- bulk MgF2 (space group P42/mnm), etch reaction MgF2(s) + 2 CH3COOH(g) → Mg(CH3COO)2(g) + 2 HF(g): r2SCAN+rVV10 overall energy of reaction per atom etched 3.44 eV
- alpha-tin monoxide (space group #129), Y-for-Sn substitution paired with H at an interstitial site, charge 0, atom: Y with 1 H at 2.06 Å and 4 O at 2.22 to 2.23 Å, part of the defect: r2SCAN ground-state partial charge on yttrium from Bader analysis 2.10 e
- cubic Y2O3 (space group Ia-3), Ca on Y's site next to a vacancy of O, charge 0, spin 1/2, on the Y site with 6 O at a mean 2.28 Å, about C1 symmetry, nucleus: Y with 5 O at 2.22 to 2.30 Å, with the most spin: HSE06 Voronoi atomic spin population ρ 0.230 electrons, s contribution to the site's PAW-sphere spin magnetisation 0.014 electrons, p-projected spin magnetization within the atom's PAW sphere 0.044 electrons, integrated d spin density inside the atomic PAW sphere 0.043 electrons, f component of the site's PAW-sphere spin magnetisation 0.003 electrons
- pristine (010) facet of β-phase Ga$_2$O$_3$, Cl atom (in AlCl2; bonded to Al) of reacted AlCl3 (split into AlCl2 (on Ga and O) and Cl (on Ga)), surface concentration Γ = 0.73 nm⁻²: HSE06 ΔSCF on r2SCAN+rVV10 geometries (remark: its lab check passed, but had no case like this; the surface is metastable, as it has a lower form; other products may be lower) Cl 2p3/2 binding energy (referenced to the vacuum level of the adsorbate-free surface, calibrated to one measured line) 204.98 eV